Computed values

| crystal | symmetry | method | result |
|---|---|---|---|
| ScZrTe4 | P2/m, monoclinic | r2SCAN+rVV10 | unscreened plasma energy of free electrons 3.31 eV; least unscreened plasma energy over polarisations 2.66 eV; lowest plasmon 16.83 eV; sunlight absorbed by an opaque piece 59 %; daylight through a 10 nm film 45 %; width of hyperbolic range 0.00 eV |
| V4AuInC2 | P-6m2, hexagonal | r²SCAN | unscreened plasma energy of free electrons 3.21 eV; least unscreened plasma energy over polarisations 2.72 eV; lowest plasmon 12.37 eV; plasmonic quality −ε1/ε2 at 633 nm 0.03; sunlight absorbed by an opaque piece 42 %; daylight through a 10 nm film 19 % |